First-principles data

AuLuSSe (R3m) was studied in SevenNet-l3i5 (machine-learned potential), where its bulk modulus equals 27 GPa.